Calculated properties

According to DFT (r2SCAN), the Ti-S pair (Ti on Al's site and S off-centre on a vacant Al site) in Al (space group Fm-3m) (108-site supercell, 2.47 Å apart, on lattice sites 2.82 Å apart, sharing 2 host neighbours, S beside 3 Al) has a shortest S-Al distance of 2.50 Å and a displacement of S off the lattice site of 0.56 Å.